KLi2PSe4 (No. 121) by r²SCAN => r2SCAN gap without the coupling 1.74 eV
BaN8Np3Sr2 (No. 160) by r2SCAN shifted to the HSE06 gap => refractive index at 589 nm (across c) 3.39, refractive index at 589 nm (along c) 2.54
CrO6SeSr (No. 5) by r²SCAN => quadrupole coupling size (Cr) 26.1 MHz, highest NQR line (Cr) 13.1 MHz, field gradient Vzz (Se) 6.81 ×10²¹ V/m², field gradient's asymmetry (Se) 0.08
Cl6KMgTi (No. 15) by r2SCAN+U+rVV10 => site moments (Ti) 0.84 μB
B2PdPt2 (No. 9) by r²SCAN => resistivity times mean free path along worst axis 21.7 ×10⁻¹⁶ Ω m²
Al3Au4La2Si (No. 115) by r²SCAN => states at Fermi level with spin-orbit coupling 0.48 per eV per atom
AuLa2Ni3Sb4 (No. 115) by r²SCAN => reflectance (450 nm) 45 %, reflectance (550 nm) 50 %, reflectance (633 nm) 52 %, reflectance (650 nm) 52 %
Sc2TiVO6 (R3) by r2SCAN+U => electron mass (in the ab plane) 15 m_e, electron mass (along c) 28 m_e